{"compound": "BCl3/diamond(111) with 1 ML of H atop the surface C atoms", "system": "molecularly adsorbed at 1.14 per nm²", "method": "RPBE-D3//r²SCAN+rVV10", "remark": "not checked against measurements", "adsorption energy, negative when adsorption is favourable [eV]": -0.29}